With vdW-DF2, we obtain for Co4N [Pm-3m] (at 12 GPa) a cell volume per atom of 10 Å^3/atom.

With OFR2, we obtain for Pb1 Sc2 [P4/nmm] a cell volume per atom of 24 Å^3/atom.

With DFT-PBEsol, we obtain for Fe1 Ni2 O6 Ta1 [R3] a cell volume per atom of 10 Å^3/atom.

With PET-MAD-S 1.6 (machine-learned potential), we obtain for C1 Ge13 Si2 [P3m1] (+1% biaxial strain parallel to (0001)) a cell volume per atom of 21 Å^3/atom.

With PET-OMat-S (machine-learned potential), we obtain for Sc2PdAg [Fm-3m] a cell volume per atom of 19 Å^3/atom.

With PET-OMat-S+D3(BJ) (machine-learned potential), we obtain for Pt1 S4 Zr1 [P2/m] (-0.5% uniaxial strain parallel to [001]) a cell volume per atom of 20 Å^3/atom.

With AM05, we obtain for Ca1 Hf1 O6 Pb2 [F-43m] a cell volume per atom of 14 Å^3/atom.

Calculations on ordered Mg0.25Hg0.75Se [C2/m] with DFT-r2SCAN yield a cell volume per atom of 25 Å^3/atom.

Calculations on Ni1 W3 [Pm-3n] with DFT-r2SCAN yield a cell volume per atom of 15 Å^3/atom.

With PET-OMat-S (machine-learned potential), we obtain for Al2IrCrO8 [Cmmm] a cell volume per atom of 10 Å^3/atom.

Calculations on C6H10Cl4N4Sn [P-1] (pressurized to 1.5 GPa) with r2SCAN+D3(BJ) yield a cell volume per atom of 12 Å^3/atom.

With rVV10, we obtain for C2H6Hg [P21/c] a cell volume per atom of 11 Å^3/atom.

Calculations on Al5 Cu3 Ni1 Rh1 [P4mm] (+1% biaxial strain parallel to (100)) with DFT-PBEsol yield a cell volume per atom of 13 Å^3/atom.

With rev-vdW-DF2, we obtain for As2 Se5 Sn2 [P-3m1] (P-3m1 site ordering, fraction of unlike pairs = 29%) a cell volume per atom of 25 Å^3/atom.

Calculations on Mg3 Pb4 S7 [R-3m] with DFT-HSE06 yield a cell volume per atom of 22 Å^3/atom.

Calculations on Sc2Al3SiGe [P-1] with DFT-r2SCAN yield a cell volume per atom of 17 Å^3/atom.